Calculated properties

crystal, case, theory, remark, result
substitutional Sb on the W site in amorphous W36Si14N50, mean over sites, r2SCAN, not checked against measurements; a learned potential made the glass; the glass settled further at some sites; other atoms move most in some hops; sites were chosen for an easy hop of the host's atom, hopping barrier to a neighbouring vacant W site 1.23 eV
substitutional Bi on the W site in amorphous W36Si14N50, mean over sites, r2SCAN, not checked against measurements; a learned potential made the glass; some hops don't start from their lowest state; sites were chosen for an easy hop of the host's atom, hopping barrier to a neighbouring vacant W site 0.92 eV
substitutional Pd on the W site in amorphous Ru46W28N26, mean over sites, RPBE on r²SCAN geometries, not checked against measurements; a learned potential made the glass; some hops end in hardly any well; only 2 sites gave a value; sites were chosen for an easy hop of the host's atom, hopping barrier to a neighbouring vacant W site 0.97 eV; relative activation energy for vacancy hopping vs W (barrier difference less binding) -0.26 eV
substitutional Pt on the W site in amorphous W50Si20N30, mean over sites, r2SCAN, not checked against measurements; a learned potential made the glass; sites were chosen for an easy hop of the host's atom, hopping barrier to a neighbouring vacant W site 0.60 eV